Calculated properties

crystal	space group	system	theory	remark	result
CuO2Sr	Cmcm	Pd incorporated on the Cu sublattice (Pd_Cu), substitution level 1/8	r2SCAN+SOC	-	electronic density of states near the Fermi level (within about 0.4 eV) 0.176 states/eV per atom
linzhiite (FeSi2)	-	Cu incorporated on the Fe sublattice (Cu_Fe), substitution level 1/8	PBEsol	-	electronic density of states near the Fermi level (within about 0.4 eV) 0.400 states/eV per atom; spin polarization ratio near the Fermi energy 8.01 %; net spin magnetic moment per cell 0.781 μB; largest atomic spin magnetic moment 0.147 μB
IrSiY2(010) surface	Amm2	6.2 Å thick	r2SCAN	-	work function Φ 3.65 eV
AcFeO4Sr	I4mm	Zn incorporated on the Fe sublattice (Zn_Fe), substitution level 1/5	HSE12s	-	net spin magnetic moment per cell 19 μB; largest atomic spin magnetic moment 4.076 μB
Fe2Ti3O8	C2/m	-	PBEsol	-	magnetic moment per atom 0.62 Bohr magnetons per atom
In3Al2GaAs3Sb3	P31m	-	PBEsol	-	formation energy per atom -0.16 eV/atom
AsIn3PSb	Pm	Te incorporated on the As sublattice (Te_As) (site 1 of 2), substitution level 1/4	HSE06	doubtful: it includes the strain energy of another functional's geometry	substitutional energy 0.59 eV
Ge4InLa4Sn	P4/m	-	SevenNet-l3i5 (machine-learned potential)	-	formation energy per atom -0.80 eV/atom